Formula  Symmetry  Case  Method  Remark  Result  experimental value
Al on Hf's site in free-standing monolayer 1T-HfS2  -  -  r2SCAN+rVV10 with spin–orbit coupling  depends on the cell's size; a carrier spreads over the cell; one charge is never the lowest in HSE06 (negative U); such values missed their lab check  transition level above valence band (+1/0) -0.33 eV; transition level below conduction band (+1/0) 1.90 eV; transition level relative to the vacuum level (+1/0) -6.97 eV; transition level above valence band (0/-1) 0.22 eV; transition level below conduction band (0/-1) 1.35 eV; transition level relative to the vacuum level (0/-1) -6.42 eV  -
zinc-blende SiGe  F-43m  interstitial Mn, an ordered alloy, net spin 5 μB at charge +2 and 4 μB at charge +1  r²SCAN  this method missed its lab check  transition level above valence band (+2/+1) 0.05 eV; transition level below conduction band (+2/+1) 0.72 eV  -
HfZrO4  P21  interstitial As, an ordered alloy  G₀W₀@r2SCAN + r2SCAN relaxation energies  a lower state may be missing; the guest may have taken a host atom's site; the host's gap may be too narrow; not converged with the cell's size; not checked against measurements  transition level above valence band (-1/-3) 3.91 eV  -
zinc-blende ZnSe  F-43m  As on Zn's site  DD-RSH-CAM  a charge may not be stable  transition level above valence band (+3/+2) 0.08 eV; transition level below conduction band (+3/+2) 3.00 eV  -
silicon  -  S-vacancy complex (SSi–VSi), spin magnetic moments of 1 and 0 μB in charge states +1 and 0, respectively  HSE  the spin is unsure  transition level above valence band (+1/0) 0.57 eV; transition level below conduction band (+1/0) 0.57 eV  -
substitutional defect (NH₂)_Se in an unsupported 2H-WSe₂ monolayer  -  -  dielectric-dependent range-separated hybrid r2SCAN  such values missed their lab check  transition level above valence band (+1/0) 1.49 eV; transition level below conduction band (+1/0) 1.09 eV; transition level relative to the vacuum level (+1/0) -4.28 eV; transition level above valence band (0/-1) 2.37 eV; transition level below conduction band (0/-1) 0.21 eV; transition level relative to the vacuum level (0/-1) -3.40 eV  -
cubic ordered In₀.₇₅Al₀.₂₅As  P4̄3m  Ge incorporated on the Al sublattice (GeAl), chemically ordered alloy  DD-RSH-CAM + a hydrogenic model with r2SCAN's band mass  spin-orbit coupling matters here, and is left out; this method missed its lab check  transition level above valence band (+1/0) 1.15 eV; transition level below conduction band (+1/0) 0.00 eV  -
aluminum nitride  -  Ru incorporated on the Al sublattice (RuAl), spin magnetic moments of 1 and 0 μB in charge states +2 and +1, respectively  HISS  this method missed its lab check  transition level above valence band (+2/+1) 1.07 eV; transition level below conduction band (+2/+1) 5.55 eV  -
gallium phosphide  -  As incorporated on the Ga sublattice (AsGa)  r2SCAN with HSE06 band edges  -  transition level above valence band (+2/+1) 0.59 eV; transition level below conduction band (+2/+1) 1.67 eV; transition level above valence band (+1/0) 1.09 eV; transition level below conduction band (+1/0) 1.17 eV; transition level above valence band (0/-1) 2.11 eV; transition level below conduction band (0/-1) 0.15 eV  -
tetragonal zirconia  P4₂/nmc  Pt interstitial (Ptᵢ)  G₀W₀@r2SCAN + r2SCAN relaxation energies  a lower state may be missing; spin-orbit coupling matters here, and is left out; less sure for a partly filled d or f shell; an unsure finite-size correction; the host's gap may be too narrow; not converged with the cell's size; not checked against measurements  transition level above valence band (+5/+4) 0.82 eV; transition level above valence band (+4/+2) 2.45 eV  -
rhombohedral ordered PbZr₀.₅Ti₀.₅O₃  R3m  Ga incorporated on the Zr sublattice (GaZr)  r2SCAN with HSE06 band edges  the host's gap is unsure; the carriers probably lie mostly on the host's atoms; this method missed its lab check  transition level above valence band (+1/-1) 0.30 eV; transition level below conduction band (+1/-1) 3.58 eV  -
Al7BN8  Cm  Ti on Al's site, an ordered alloy, on the 4b site with 4 N neighbours at a mean 1.90 Å  r2SCAN with HSE06 band edges  less sure for a partly filled d or f shell; the host's gap may be too narrow; this method missed its lab check  transition level above valence band (+1/0) 3.40 eV; transition level below conduction band (+1/0) 1.69 eV; transition level above valence band (0/-1) 4.42 eV; transition level below conduction band (0/-1) 0.67 eV  -
O_Cl in free-standing monolayer BiOCl  -  -  r2SCAN+rVV10  the same atoms are lower as another defect; such values missed their lab check  transition level above valence band (+2/+1) 0.07 eV; transition level below conduction band (+2/+1) 3.13 eV; transition level relative to the vacuum level (+2/+1) -7.64 eV; transition level above valence band (+1/0) 0.24 eV; transition level below conduction band (+1/0) 2.96 eV; transition level relative to the vacuum level (+1/0) -7.47 eV  -
germanium  -  substitutional Cr atom (CrGe), spin magnetic moments of 3 and 4 μB in charge states -1 and -2, respectively  DD-r2SCAN  one charge would lose its carrier to a band; this level is far from its measurements  transition level above valence band (-1/-2) 0.78 eV; transition level below conduction band (-1/-2) -0.08 eV  Ge (Fd-3m): defect level above the valence band = 0.12 eV (for Cr, acceptor, second ionization level (E2)), defect level below the conduction band = 0.364 eV (single crystal, for Cr, substitutional, acceptor, 2-/3-, apparent activation energy, DLTS)
cubic boron nitride  F4̄3m  O-O pair (ON–ON), lowest-energy structure taken separately for each charge  r²SCAN  the pair may not be bound; not checked against measurements  transition level above valence band (+2/0) 3.49 eV; pressure coefficient of the transition level's height above the valence band (+2/0) 8 meV/GPa; pressure coefficient of the transition level's depth below the conduction band (+2/0) -5 meV/GPa  -
oxygen interstitial defect in amorphous In-Ga-Zn oxide of metal composition In:Ga:Zn = 10:1:1  -  site hosting a peroxo group at defect charge 0, one O having Zn and In neighbors at 2.10 and 2.28 Å respectively, its partner three In at 2.18, 2.19 and 2.37 Å  HSE  a learned potential made the glass; not checked against measurements, and a related check on crystals missed; one site in one model; includes a lasting rearrangement of the glass  transition level above valence band (0/-2) 1.65 eV  -
4H-silicon carbide  -  vanadium incorporated on the Si sublattice, at the 2a Wyckoff position with 4 C nearest neighbours, average distance 1.88 Å  r2SCAN with HSE06 band edges  less sure for a partly filled d or f shell; the host's gap may be too narrow; this method missed its lab check  transition level above valence band (+1/0) 1.47 eV; transition level below conduction band (+1/0) 1.66 eV; transition level above valence band (0/-1) 2.22 eV; transition level below conduction band (0/-1) 0.92 eV  -
aluminum adatom on free-standing single-layer 1T-PtSe₂  -  -  rev-vdW-DF2  depends on the cell's size; the same atoms are lower as another defect; such values missed their lab check  transition level above valence band (+1/0) 0.51 eV; transition level below conduction band (+1/0) 0.80 eV; transition level relative to the vacuum level (+1/0) -5.35 eV; transition level above valence band (0/-1) 1.49 eV; transition level below conduction band (0/-1) -0.19 eV; transition level relative to the vacuum level (0/-1) -4.37 eV  -
hafnon (hafnium silicate)  -  P incorporated on the Si sublattice (PSi), spin magnetic moments of 1 and 0 μB in charge states -4 and -5, respectively  DD-r2SCAN  it has rearranged away from the named sites; one charge is never the lowest (negative U); an unsure charge correction  transition level above valence band (-4/-5) 7.37 eV; transition level below conduction band (-4/-5) 1.21 eV  -
P_Se in free-standing monolayer InSe  -  -  r2SCAN+rVV10 with spin–orbit coupling  such values missed their lab check  transition level above valence band (+1/0) 0.31 eV; transition level below conduction band (+1/0) 1.74 eV; transition level relative to the vacuum level (+1/0) -5.93 eV; transition level above valence band (0/-1) 0.94 eV; transition level below conduction band (0/-1) 1.11 eV; transition level relative to the vacuum level (0/-1) -5.30 eV  -
substitutional Zr on the W site next to S vacancy in freestanding 2H-WS₂ monolayer  -  -  rev-vdW-DF2  depends on the cell's size; such values missed their lab check  transition level above valence band (+1/0) -0.24 eV; transition level below conduction band (+1/0) 2.11 eV; transition level relative to the vacuum level (+1/0) -6.17 eV  -
Fe adatom on free-standing phosphorene  -  -  HSE  depends on the cell's size; the same atoms are lower as another defect; such values missed their lab check  transition level above valence band (0/-1) 1.77 eV; transition level below conduction band (0/-1) -0.17 eV; transition level relative to the vacuum level (0/-1) -3.69 eV  -
monoclinic Al₃YN₄  Cm  Fe incorporated on the Al sublattice (FeAl), ordered alloy, Wyckoff position 2a, coordinated by 4 N at an average distance of 1.96 Å  r2SCAN with HSE06 band edges  less sure for a partly filled d or f shell; the host's gap may be too narrow; this method missed its lab check  transition level above valence band (+2/+1) 0.53 eV; transition level below conduction band (+2/+1) 3.18 eV; transition level above valence band (+1/0) 0.77 eV; transition level below conduction band (+1/0) 2.94 eV; transition level above valence band (0/-1) 2.66 eV; transition level below conduction band (0/-1) 1.05 eV  -
β-gallium oxide  C2/m  As incorporated on the Ga sublattice (AsGa), at the 4i position with 6 O nearest neighbours at 2.00 Å on average  HSE  the host's gap may be too narrow  transition level above valence band (+2/0) 2.92 eV; transition level below conduction band (+2/0) 1.31 eV  -
a vacancy of Zr in free-standing monolayer 1T-ZrS2  -  -  r2SCAN+rVV10  one charge is never the lowest in HSE06 (negative U); such values missed their lab check  transition level above valence band (0/-1) 1.53 eV; transition level below conduction band (0/-1) 0.01 eV; transition level relative to the vacuum level (0/-1) -5.27 eV; transition level above valence band (-1/-2) 0.97 eV; transition level below conduction band (-1/-2) 0.56 eV; transition level relative to the vacuum level (-1/-2) -5.83 eV  -
B-Nb2O5  C2/c  W on Nb's site  HSE  spin-orbit coupling matters here, and is left out; less sure for a partly filled d or f shell; a lower state may be missing; a charge may not be stable; the host's gap is unsure  transition level above valence band (0/-1) 4.08 eV; transition level below conduction band (0/-1) 0.10 eV  -
Si on an outer site of N in free-standing monolayer MoSi2N4  -  -  rev-vdW-DF2  a shallow level, mostly set by the cell's size; depends on the cell's size; such values missed their lab check  transition level above valence band (0/-1) 0.37 eV; transition level below conduction band (0/-1) 1.40 eV; transition level relative to the vacuum level (0/-1) -5.21 eV  -
aluminum arsenide  -  B incorporated on the As sublattice (BAs)  r2SCAN with HSE06 band edges + a polaron self-interaction correction  may be too deep  transition level above valence band (-1/-2) 0.98 eV; transition level below conduction band (-1/-2) 1.11 eV  -
gallium antimonide  -  N incorporated on the Sb sublattice (NSb)  HSE  an unsure finite-size correction; spin-orbit coupling matters here, and is left out; a lower state may be missing; a less sure level  transition level above valence band (0/-1) 0.71 eV; transition level below conduction band (0/-1) 0.17 eV  -
cubic carbon  Fd3̄m  N interstitial (Nᵢ), lowest-energy structure taken separately for each charge  r²SCAN  -  transition level above valence band (+1/0) 0.21 eV; pressure coefficient of the transition level's height above the valence band (+1/0) 0 meV/GPa; pressure coefficient of the transition level's depth below the conduction band (+1/0) 5 meV/GPa  -
S_Sn in free-standing puckered monolayer SnS  -  -  dielectric-dependent range-separated hybrid r2SCAN  one charge is never the lowest in HSE06 (negative U); such values missed their lab check  transition level above valence band (+2/+1) 0.62 eV; transition level below conduction band (+2/+1) 2.46 eV; transition level relative to the vacuum level (+2/+1) -5.05 eV  -
adatom of S on the S face on free-standing monolayer MoSSe (Janus 2H)  -  -  HSE  such values missed their lab check  transition level above valence band (+1/0) -0.22 eV; transition level below conduction band (+1/0) 2.33 eV; transition level relative to the vacuum level (+1/0) -6.29 eV  -